Simulation summary

compound, system, theory, remark, result
hydroxylated (101) face of α-cristobalite SiO2 with 4.9 OH nm⁻² present as single silanols, "band of the Hf-O stretch of O bonded to Hf and O (mixed with the bend of OH bonded to Hf and Si; 2 modes per cell) at the reacting site after the step O-HfCl3* + H2O2 → O-HfCl2(OOH)* + HCl (earlier: HfCl4 binds at O-H and loses Cl as HCl), computational cell 1.6 nm² in area", DFT-PBEsol, "not checked against measurements; the product may have lower forms; less sure, as it couples to atoms that were held; rough, from few k-points", "infrared intensity (per cell, summed over both in-plane directions) 160 km/mol"
CH3OH adsorbed on Si-terminated ZrSi2(021) (axes c < a < b), -, rev-vdW-DF2, this method missed its lab check, "adsorption energy (negative if bound) -0.74 eV; formation energy (against CH4(g), H2O(g) and H2(g)) 0.43 eV"